We ran PBEsol, harmonic on Co2O3 (R-3c) and found that its PBEsol frequency of the lowest zone-center optical mode (imaginary given as negative) is 268 cm-1, its GGA-PBEsol frequency of the top Gamma-point phonon excluding the LO shift is 673 cm-1, its lowest cell-doubling zone-boundary phonon frequency from PBEsol (imaginary frequencies given as negative) is 172 cm-1, its most negative imaginary-mode wavenumber calculated with the PBEsol functional (0 if none) is 0 cm-1, its PBEsol highest phonon frequency ω_max is 673 cm-1 and its ⟨ω_ph⟩ from PBEsol is 460 cm-1.

When CsCuO (I4/mmm) is calculated with PBEsol, harmonic, the PBEsol frequency of the lowest zone-center optical mode (imaginary given as negative) is 39 cm-1, the GGA-PBEsol frequency of the top Gamma-point phonon excluding the LO shift is 600 cm-1, the lowest cell-doubling zone-boundary phonon frequency from PBEsol (imaginary frequencies given as negative) is 18 cm-1, the most negative imaginary-mode wavenumber calculated with the PBEsol functional (0 if none) is 0 cm-1, the PBEsol highest phonon frequency ω_max is 625 cm-1 and the ⟨ω_ph⟩ from PBEsol is 206 cm-1.

When HfHgZn (No. 194) is calculated with PBEsol, harmonic, the PBEsol frequency of the lowest zone-center optical mode (imaginary given as negative) is 31 cm-1, the GGA-PBEsol frequency of the top Gamma-point phonon excluding the LO shift is 200 cm-1, the lowest cell-doubling zone-boundary phonon frequency from PBEsol (imaginary frequencies given as negative) is 32 cm-1, the most negative imaginary-mode wavenumber calculated with the PBEsol functional (0 if none) is 0 cm-1, the PBEsol highest phonon frequency ω_max is 208 cm-1 and the ⟨ω_ph⟩ from PBEsol is 111 cm-1.

We ran PBEsol, harmonic on FLuTe (No. 62) and found that its PBEsol frequency of the lowest zone-center optical mode (imaginary given as negative) is 31 cm-1, its GGA-PBEsol frequency of the top Gamma-point phonon excluding the LO shift is 440 cm-1, its lowest cell-doubling zone-boundary phonon frequency from PBEsol (imaginary frequencies given as negative) is 22 cm-1, its most negative imaginary-mode wavenumber calculated with the PBEsol functional (0 if none) is 0 cm-1, its PBEsol highest phonon frequency ω_max is 441 cm-1 and its ⟨ω_ph⟩ from PBEsol is 160 cm-1.

We ran PBEsol, harmonic on C4SScY2 (No. 44) and found that its PBEsol frequency of the lowest zone-center optical mode (imaginary given as negative) is 94 cm-1, its GGA-PBEsol frequency of the top Gamma-point phonon excluding the LO shift is 1588 cm-1, its lowest cell-doubling zone-boundary phonon frequency from PBEsol (imaginary frequencies given as negative) is 53 cm-1, its most negative imaginary-mode wavenumber calculated with the PBEsol functional (0 if none) is 0 cm-1, its PBEsol highest phonon frequency ω_max is 1588 cm-1 and its ⟨ω_ph⟩ from PBEsol is 380 cm-1.

We ran PBEsol, harmonic on PPaS (No. 139) and found that its PBEsol frequency of the lowest zone-center optical mode (imaginary given as negative) is 83 cm-1, its GGA-PBEsol frequency of the top Gamma-point phonon excluding the LO shift is 375 cm-1, its lowest cell-doubling zone-boundary phonon frequency from PBEsol (imaginary frequencies given as negative) is -73 cm-1, its most negative imaginary-mode wavenumber calculated with the PBEsol functional (0 if none) is -73 cm-1 and its PBEsol highest phonon frequency ω_max is 375 cm-1.

We ran PBEsol, harmonic on Br4La3LuO4 (No. 99) and found that its PBEsol frequency of the lowest zone-center optical mode (imaginary given as negative) is 42 cm-1, its GGA-PBEsol frequency of the top Gamma-point phonon excluding the LO shift is 551 cm-1, its lowest cell-doubling zone-boundary phonon frequency from PBEsol (imaginary frequencies given as negative) is 17 cm-1, its most negative imaginary-mode wavenumber calculated with the PBEsol functional (0 if none) is 0 cm-1, its PBEsol highest phonon frequency ω_max is 554 cm-1 and its ⟨ω_ph⟩ from PBEsol is 208 cm-1.

When CsNa2Sb (No. 225) (element: Na) is calculated with PBEsol, harmonic, the PBEsol frequency of the lowest zone-center optical mode (imaginary given as negative) is 62 cm-1, the GGA-PBEsol frequency of the top Gamma-point phonon excluding the LO shift is 129 cm-1, the lowest cell-doubling zone-boundary phonon frequency from PBEsol (imaginary frequencies given as negative) is 24 cm-1, the most negative imaginary-mode wavenumber calculated with the PBEsol functional (0 if none) is 0 cm-1, the PBEsol highest phonon frequency ω_max is 160 cm-1 and the ⟨ω_ph⟩ from PBEsol is 89 cm-1.

When DyIn3Rh4 (No. 229) is calculated with PBEsol, harmonic, the PBEsol frequency of the lowest zone-center optical mode (imaginary given as negative) is 72 cm-1, the GGA-PBEsol frequency of the top Gamma-point phonon excluding the LO shift is 197 cm-1, the lowest cell-doubling zone-boundary phonon frequency from PBEsol (imaginary frequencies given as negative) is 64 cm-1, the most negative imaginary-mode wavenumber calculated with the PBEsol functional (0 if none) is 0 cm-1, the PBEsol highest phonon frequency ω_max is 197 cm-1 and the ⟨ω_ph⟩ from PBEsol is 134 cm-1.

We ran PBEsol, harmonic on ErMgF5 (Immm) and found that its PBEsol frequency of the lowest zone-center optical mode (imaginary given as negative) is 88 cm-1, its GGA-PBEsol frequency of the top Gamma-point phonon excluding the LO shift is 505 cm-1, its lowest cell-doubling zone-boundary phonon frequency from PBEsol (imaginary frequencies given as negative) is 32 cm-1, its most negative imaginary-mode wavenumber calculated with the PBEsol functional (0 if none) is 0 cm-1, its PBEsol highest phonon frequency ω_max is 527 cm-1 and its ⟨ω_ph⟩ from PBEsol is 282 cm-1.

We ran PBEsol, harmonic on barium platinate (No. 194) and found that its PBEsol frequency of the lowest zone-center optical mode (imaginary given as negative) is -60 cm-1, its GGA-PBEsol frequency of the top Gamma-point phonon excluding the LO shift is 600 cm-1, its lowest cell-doubling zone-boundary phonon frequency from PBEsol (imaginary frequencies given as negative) is -54 cm-1, its most negative imaginary-mode wavenumber calculated with the PBEsol functional (0 if none) is -60 cm-1 and its PBEsol highest phonon frequency ω_max is 600 cm-1.

We ran PBEsol, harmonic on As2Be2O7 (No. 6) and found that its PBEsol frequency of the lowest zone-center optical mode (imaginary given as negative) is 87 cm-1, its GGA-PBEsol frequency of the top Gamma-point phonon excluding the LO shift is 1051 cm-1, its lowest cell-doubling zone-boundary phonon frequency from PBEsol (imaginary frequencies given as negative) is 38 cm-1, its most negative imaginary-mode wavenumber calculated with the PBEsol functional (0 if none) is 0 cm-1, its PBEsol highest phonon frequency ω_max is 1087 cm-1 and its ⟨ω_ph⟩ from PBEsol is 489 cm-1.

We ran PBEsol, harmonic on Mo2RbS3W (No. 6) and found that its PBEsol frequency of the lowest zone-center optical mode (imaginary given as negative) is 41 cm-1, its GGA-PBEsol frequency of the top Gamma-point phonon excluding the LO shift is 362 cm-1, its lowest cell-doubling zone-boundary phonon frequency from PBEsol (imaginary frequencies given as negative) is 19 cm-1, its most negative imaginary-mode wavenumber calculated with the PBEsol functional (0 if none) is 0 cm-1, its PBEsol highest phonon frequency ω_max is 369 cm-1 and its ⟨ω_ph⟩ from PBEsol is 206 cm-1.

We ran PBEsol, harmonic on CdZnS2 (I-42d) and found that its PBEsol frequency of the lowest zone-center optical mode (imaginary given as negative) is 64 cm-1, its GGA-PBEsol frequency of the top Gamma-point phonon excluding the LO shift is 318 cm-1, its lowest cell-doubling zone-boundary phonon frequency from PBEsol (imaginary frequencies given as negative) is 48 cm-1, its most negative imaginary-mode wavenumber calculated with the PBEsol functional (0 if none) is 0 cm-1, its PBEsol highest phonon frequency ω_max is 332 cm-1 and its ⟨ω_ph⟩ from PBEsol is 193 cm-1.

When SnZr3 (No. 221) is calculated with PBEsol, harmonic, the PBEsol frequency of the lowest zone-center optical mode (imaginary given as negative) is 149 cm-1, the GGA-PBEsol frequency of the top Gamma-point phonon excluding the LO shift is 187 cm-1, the lowest cell-doubling zone-boundary phonon frequency from PBEsol (imaginary frequencies given as negative) is 58 cm-1, the most negative imaginary-mode wavenumber calculated with the PBEsol functional (0 if none) is -11 cm-1 and the PBEsol highest phonon frequency ω_max is 206 cm-1.

We ran PBEsol, harmonic on BaBeSi2Te6 (P1) (element: Ba) and found that its PBEsol frequency of the lowest zone-center optical mode (imaginary given as negative) is 40 cm-1, its GGA-PBEsol frequency of the top Gamma-point phonon excluding the LO shift is 458 cm-1, its lowest cell-doubling zone-boundary phonon frequency from PBEsol (imaginary frequencies given as negative) is 21 cm-1, its most negative imaginary-mode wavenumber calculated with the PBEsol functional (0 if none) is 0 cm-1, its PBEsol highest phonon frequency ω_max is 466 cm-1 and its ⟨ω_ph⟩ from PBEsol is 167 cm-1.